Crystal	Case	Method	Average distance between the defect B atom and 4 neighboring C atoms [Å]	Total spin magnetic moment [μ_B]
4H-carborundum	B substituting for C neighboring Al substituting for Si, 4H phase, +4 charge state, C_3v configuration	DFT-r2SCAN	1.765	0